1. PbBiO2Cl (space group Cmcm): r2SCAN D_calc 8.13 g/cm3, energy relative to the most stable decomposition products -65 meV atom⁻¹, atomization energy per atom 3.85 eV atom⁻¹; vs measured: density 8.16 g/cm³ (perite)
2. Ti3SnC (space group #221): PBEsol D_calc 6.17 g/cm3, DOS(EF) 0.88 per eV per atom
3. HfZrGa (space group #194): PBEsol net magnetization 0.00 μB/atom
4. KNaLi2(CO3)2 (space group P-3): r2SCAN+rVV10 calculated lowest direct bandgap 5.10 eV